crystal, space group, case, theory, remark, result
trigonal Ni₃Au₂CuSn₆, "P3̄1m, No. 162", "Auᵢ (q = 0) defect, vs. pure elements, 36 atoms/cell", r2SCAN+rVV10, -, formation energy 0.09 eV
rhombohedral Hf₆InN, "R3̄, No. 148", "As_{N} defect, 1 out of 4", DFT-LDA, doubtful: it includes the strain energy of another functional's geometry, substitution energy 4.53 eV